Within r2SCAN, ZnGeTeO₆ (P312, #149) is found to have a magnetic moment per atom of 0.00 μB/atom. W2MnB2 (P4/mbm) was studied in r2SCAN, where its magnetic moment per atom equals 0.00 μB/atom. Cu₂ZnSiTe₂S₂ (C2, #5) was studied in r2SCAN, where its magnetic moment per atom equals 0.00 μB/atom. ordered Cd₀.₃₇₅Zn₀.₆₂₅Br₂ (P2/m, #10) was studied in r2SCAN+rVV10, where its magnetic moment per atom equals 0.00 μB/atom. ordered GeTe₀.₇₅S₀.₂₅ (R3m, #160) was studied in r2SCAN+rVV10, where its magnetic moment per atom equals 0.00 μB/atom. Within r2SCAN, NaIn₄Se₅ (I4/m, #87) is found to have a magnetic moment per atom of 0.00 μB/atom. Within r2SCAN+rVV10, Sr₂NbO₄ (I4/mmm, #139) is found to have a magnetic moment per atom of 0.00 μB/atom. ordered CaHgZr₀.₅Ti₁.₅O₆ (P2₁/c, #14) was studied in r2SCAN, where its magnetic moment per atom equals 0.00 μB/atom. ordered Sn₀.₅Si₀.₅S₂ (C2/m, #12) was studied in r2SCAN+rVV10, where its magnetic moment per atom equals 0.00 μB/atom. Within r2SCAN+rVV10, Cs₂KSb (F4̄3m, #216) is found to have a magnetic moment per atom of 0.00 μB/atom. Mg₅Sc₂O₈ (I4/mmm, #139) was studied in r2SCAN, where its magnetic moment per atom equals 0.00 μB/atom. Within r2SCAN+rVV10, TeSe2 (R-3m) is found to have a magnetic moment per atom of 0.00 μB/atom. ordered Mg₀.₈₇₅Zn₀.₁₂₅O (P4/mmm, #123) was studied in r2SCAN, where its magnetic moment per atom equals 0.00 μB/atom. CaYTa₂O₃N₃ (R3, #146) was studied in HSE06, where its magnetic moment per atom equals 0.00 μB/atom. TlSbTe₂ (R3̄m, #166) was studied in r2SCAN, where its magnetic moment per atom equals 0.00 μB/atom. KLaCu₂B₂Se₆ (P3̄, #147) was studied in HSE06, where its magnetic moment per atom equals 0.00 μB/atom. La₅AuTe₄ (I4/m, #87) was studied in r2SCAN, where its magnetic moment per atom equals 0.00 μB/atom. Within r2SCAN, Sr2Pb (P63/mmc) is found to have a magnetic moment per atom of 0.00 μB/atom. Within HSE06, In2GeSe (I-42d) is found to have a magnetic moment per atom of 0.00 μB/atom. Be5PtTe6 (P-4m2) was studied in r2SCAN, where its magnetic moment per atom equals 0.00 μB/atom. Sr₂SiB₂O₇ (P4̄2₁m, #113) was studied in r2SCAN, where its magnetic moment per atom equals 0.00 μB/atom. ordered CuIn₀.₅Al₀.₅Se₀.₅S₁.₅ (P1, #1) was studied in r2SCAN+rVV10, where its magnetic moment per atom equals 0.00 μB/atom. MgBeH₄ (I4₁/amd, #141) was studied in r2SCAN+rVV10, where its magnetic moment per atom equals 0.00 μB/atom. Li₃Ta₃OS₂F₁₂ (Cc, #9) was studied in r2SCANh, where its magnetic moment per atom equals 0.00 μB/atom. Within r2SCAN, LiMg₆InS₈ (Fm3̄m, #225) is found to have a magnetic moment per atom of 0.00 μB/atom. Within r2SCAN, Cu3Mg4Hg4Ga3Te14 (C222) is found to have a magnetic moment per atom of 0.00 μB/atom. Mg₃W₃Si₄O₁₀S₆F₂ (P1̄, #2) was studied in r2SCAN+rVV10, where its magnetic moment per atom equals 0.00 μB/atom. Within r2SCAN, NaIn2S3 (P-3m1) is found to have a magnetic moment per atom of 0.00 μB/atom. β-V₂O₅ was studied in r2SCAN+U, where its magnetic moment per atom equals 0.00 μB/atom. Within PBEsol, Zr₃NiAl₂N (Fd3̄m, #227) is found to have a magnetic moment per atom of 0.00 μB/atom. Within r2SCAN, TlNbO₂F₂ (Pc, #7) is found to have a magnetic moment per atom of 0.00 μB/atom. MgPa₂O₆ (C2/c, #15) was studied in r2SCAN0, where its magnetic moment per atom equals 0.00 μB/atom.